Computed values

With r2SCAN with spin-orbit coupling, we obtain for rhombohedral CaHfO3 (calcium hafnate) (space group R3c, #161) a single-axis share of the spin texture at the conduction band minimum in r²SCAN of 50 %, a CBM spin splitting (r2SCAN) of 78 meV, a r2SCAN split-off energy at the conduction band minimum of 0.244 eV, a spin splitting at the top of the valence band with the r2SCAN meta-GGA of 44 meV and a r²SCAN conduction-band-edge Rashba constant of 0.43 eV Å.
With GGA-PBEsol, we obtain for tetragonal TiNb4MoSn2 (space group P-4m2, #115) a logarithmic average phonon frequency ω_log of 14.6 meV, a defect-free London length λ_L of 111 nm, a superconducting coherence length in the clean limit of 4 nm, a spread of SC gap Δ(k) over the FS of 41 % and a product λ⟨ω²⟩ of EPC constant and mean square phonon frequency of 481 meV².
Calculations on monoclinic W2O5Cl2 (space group C2/m, #12) (gap: HSE06) with the Bethe-Salpeter equation (on r2SCAN's bands, from HSE06's gap) yield an energy of the lowest optically active exciton (with E_g from HSE06) of 2.99 eV.
Calculations on orthorhombic Fe2OF3 (space group Amm2, #38) with derived from harmonic phonons (r2SCAN+U, with PBEsol+U's Born charges) yield a r2SCAN+U lattice heat capacity per unit volume at 298 K in the harmonic approximation of 2.96 MJ/(m³·K).
Calculations on cubic Li2CaIn (space group Fm-3m, #225) with r2SCAN+rVV10, from the optical spectrum yield an intraband plasma energy ħω_p of 4.20 eV.
Calculations on orthorhombic PbZrS3 (space group Pnma, #62) (temperature: 300) with Boltzmann equation in r2SCAN yield a directionally averaged lattice thermal conductivity κ_L at room temperature from the r2SCAN phonon BTE of 1.20 W/m-K.
Calculations on orthorhombic K3SbS4 (potassium thioantimonate) (space group Cmc21, #36) with r2SCAN+rVV10 yield a density ρ of 2.69 g/cm³, an energy above the convex hull of competing phases of -42 meV atom⁻¹ and a cohesive energy (E_coh) of 3.31 eV atom⁻¹.
Calculations on cubic BaSr (space group Fd-3m, #227) with r²SCAN yield a density ρ of 3.10 g/cm³ and a cohesive energy (E_coh) of 1.91 eV atom⁻¹.